MgCd5Y8Ag2 (I4/mmm) / DFT-PBEsol / ΔHf: -0.3 eV atom⁻¹
trigonal CsPbBiCl6 (P312, No. 149) / PBEsol+D3(BJ) (remark: doubtful: it includes the strain energy of another functional's geometry) / ΔHf: -1.5 eV atom⁻¹